First-principles data

formula  symmetry  case  method  result  experiment
Al6Zn3SiP4Se8  P2, no. 3  -  DFT (r2SCAN)  volumetric mass density 3.83 g cm⁻³; formation energy with respect to competing phases 26 meV per atom; atomization energy per atom 3.74 eV per atom  -
Co2MnB  Pnma, no. 62  (121) surface plane  DFT (r2SCAN)  vacuum work function 4.75 eV  -
chalcopyrite lithium indium ditelluride  -  -  HSE06 with spin-orbit coupling  calculated electronic band gap 2.02 eV  band gap = 1.46 eV (chalcopyrite)
yttrium disulfide  P21/c, no. 14  -  DFT (r2SCAN)  cell volume per atom 20.2 Å3/atom  -
NiRh3  I4/mmm  (112) surface  RPBE  RPBE ΔE_ads(*N) -0.32 eV; RPBE ΔE_ads(*O) 0.41 eV; ΔE_N* − ΔE_O* (RPBE) -0.73 eV  -
TaHfBa2O6  P4/mmm, no. 123  neutral oxygen monovacancy (VO), O-rich conditions  DFT (r2SCAN)  defect formation enthalpy ΔH_f 6.89 eV  -
ordered MgSn0.5Ge2.5Se6  P312, no. 149  -  DFT (r2SCAN)  ΔH_f -0.52 eV per atom  -
CoFe2Re2WP3  Pnma, no. 62  (100) surface plane  DFT (r2SCAN)  vacuum work function 4.56 eV  -
TaCa2Na3O6  Fddd, no. 70  -  DFT (r2SCAN)  modulus of rigidity (G) 60 GPa; Young modulus 148 GPa  -
NaY7Ag2Si6As4  Cm  -  DFT (r2SCAN)  ΔH_f -0.99 eV per atom  -
Pd4IrCo4  P63/mmc, no. 194  -  DFT (r2SCAN)  bulk elastic modulus 204 GPa  -
SnHgCu2Te4  Pnma, no. 62  -  r2SCAN+rVV10  mean surface energy of the equilibrium morphology 0.32 J/m²; dominant facet family's share of the equilibrium crystal shape (ECS) area 34 %; ECS flatness 1.54; elongation of the equilibrium crystal shape 1.05; formation energy of a 5 nm nanoparticle -0.039 eV per atom  -